| formula | symmetry | theory | computed bandgap energy [eV] |
|---|---|---|---|
| KLuO2 | R-3m | HSE | 5.45 |